formula & system & functional & remark & mean length of the stretching bonds [Å] & Cartesian force constant between the bond's two atoms (along the bond) [eV/Å²] \\
\hline
amorphous SiO2 with 4.1 OH per nm² & band of the C-H stretch of CH3 bonded to N (the lower in wavenumber of 2 such; 2 modes per cell) at the reacting site after the step O-H* + SiMe2(NMe2)2 → O-SiMe(NMe2)2* + CH4, 1.5 nm² cell & r²SCAN+rVV10 & one small patch, and a learned potential made the glass; the product may have lower forms & 1.102 & 27.3 \\